Calculations on Hf1 Nb3 O8 (R-3m, no. 166) (+1% biaxial strain in the (0001) plane) with DFT (PBEsol) yield a D(E) averaged from about 0.4 eV below to about 0.4 eV above EF of 0.564 states/eV per atom, an energy relative to the unstrained structure of 1.750 meV/atom and an average in-plane stress (tensile positive) of 3.031 GPa.

With HSE06 hybrid DFT, we obtain for Fe1 Pd1 Sb1 (P4/nmm, no. 129) (spins 90° spiral) (remark: doubtful) a ΔE vs. the FM-start solution of 154.4 meV per Fe atom.

Calculations on dizinc pyrophosphate (Zn2P2O7) (P21/c, no. 14) with PET-OMat-S (machine-learned potential) yield a Hill-averaged shear modulus GH of 37.13 GPa, a VRH Young's modulus of 94.85 GPa, a VRH Poisson's ratio of 0.277, a polycrystalline P-wave velocity of 5.531 km/s, a transverse acoustic velocity vT in polycrystalline form of 3.071 km/s and a Debye temperature ΘD from the average sound velocity of 448.8 K.

Calculations on Li2HgBr4 (Aem2) with DFT-LDA (remark: doubtful: it includes the strain energy of another functional's geometry) yield an E_form of -1.29 eV/atom.

With TM, we obtain for Ir1 Li5 O4 (C2/m, no. 12) a D(E) averaged from about 0.2 eV below to about 0.2 eV above EF of 0.273 states/eV per atom, a spin polarisation in the vicinity of the Fermi level of -99.92 % and a maximum site-projected spin moment of 1.340 Bohr magnetons.

With MS-PBEl, we obtain for Ga3 Ir1 Ni12 (P4/mmm, no. 123) a net magnetization of 0.31 Bohr magnetons per atom.

With PET-OMAD-S (machine-learned potential), we obtain for Ag2 Pb2 Y1 (I4/mmm, no. 139) a Hill-averaged shear modulus GH of 9.64 GPa, a VRH Young's modulus of 27.55 GPa, an elastic constant C11 of 69.27 GPa, an elastic constant C12 of 59.23 GPa, an elastic constant C13 of 58.38 GPa and an elastic constant C33 of 91.21 GPa.

Calculations on B2 Nb4 Se1 Ti1 (P-6m2, no. 187) with DFT (PBEsol) yield a D(E) averaged from about 0.2 eV below to about 0.2 eV above EF of 0.694 states/eV per atom.